{"formula": "monoclinic K2SCl6", "sg": "No. 12", "xc": "PBEsol", "volume [Å³/atom]": 25}